{"compound": "AlNV3", "space_group": "Cmcm", "method": "DFT-r2SCAN", "formation energy per atom [eV per atom]": -0.7}
{"compound": "B12Ta5", "space_group": "R-3m", "system": "spin polarization neglected", "method": "DFT-r2SCAN", "formation energy per atom [eV per atom]": -0.7}
{"compound": "Cs2Li3InO4", "space_group": "P42/nnm", "method": "DFT-r2SCAN", "formation energy per atom [eV per atom]": -1.7}
{"compound": "STeTh", "space_group": "P-62m", "method": "r2SCAN+rVV10", "formation energy per atom [eV per atom]": -1.9}